Calculated properties

With HSE06, we obtain for BaPd₂Se₄(001) in P2₁/m (top layer BaSe, then Se, from the bulk band edges) an E_vac − E_CBM of 2.71 eV.